Computed values

| Formula | Symmetry | Theory | Result |
|---|---|---|---|
| cubic Cu6IO8Tl | Fm-3m | DFT-r2SCAN | mean Bader basin volume (Tl) 13.8 Å³; mean Bader basin volume (Cu) 10.1 Å³; mean Bader basin volume (I) 35.5 Å³; mean Bader basin volume (O) 10.9 Å³ |
| orthorhombic Hf2IrRh | Cmcm | DFT-r2SCAN | mean Bader basin volume (Hf) 12.9 Å³; mean Bader basin volume (Rh) 22.4 Å³; mean Bader basin volume (Ir) 22.4 Å³ |